{"formula": "the reaction MoO2I2* → MoOI2* + O* on Mo(110) precovered with 10.7 O per nm²", "case": "1.12 nm² cell", "xc": "rev-vdW-DF2", "remark": "the layer has a lower arrangement that the search missed; the barrier may be far too high, as the path may not begin at the reactant's lowest pose; the layer rearranges into a higher form than its reference, and a lower one may exist", "Mo-O distance in the transition state (breaking bond) [Å]": 2.70, "magnitude of the transition state's imaginary frequency (rigid slab) [cm-1]": 40, "net Bader charge on the adsorbate in the transition state [e]": -1.50, "zero-point correction to the forward barrier [eV]": 0.00}